Simulation summary

DFT (PBEsol) gives Hg2STe in #156 (on the lattice of Cd2STe) (remark: doubtful) a modulus of rigidity (Hill average) of 8.18 GPa, an isotropic Young's modulus in the Voigt–Reuss–Hill (VRH) scheme of 23.33 GPa, an elastic stiffness constant C11 of 66.84 GPa, an elastic stiffness constant C12 of 48.11 GPa, an elastic stiffness constant C13 of 39.88 GPa and an elastic stiffness constant C33 of 87.48 GPa.